When the (110) surface of stishovite (SiO2) [P42/mnm] (11.8 Å film) is calculated with HSE06@PBE, the electron affinity is 3.28 eV. Measurements on SiO2 (phase not stated) find an electron affinity of 0.9 eV.